Calculated properties

Q: What does SevenNet-l3i5 (machine-learned potential) give for Cs₂RbNa₃As₂ in R3̄m (remark: doubtful: the cell and its end members may not have kept one structure)?
A: The energy relative to the composition-weighted average of Cs₃Na₃As₂ and Rb₃Na₃As₂ in their R3̄m forms is 12.74 meV atom⁻¹.